Computed values

## ZrTiTe4 (P2/m), +1.8% shear strain between [010] and [100]
r²SCAN+D3(BJ) results
⟨dNN⟩: 2.803 Å
shortest bond length from Ti to its first coordination sphere: 2.783 Å
maximum first-shell Ti–neighbour separation r_max: 2.798 Å

## CaCuSb (P63/mmc), on the lattice of CaCuAs
r2SCAN results
⟨dNN⟩: 2.639 Å
mean distance between the antimony site and the 3 closest atoms: 2.400 Å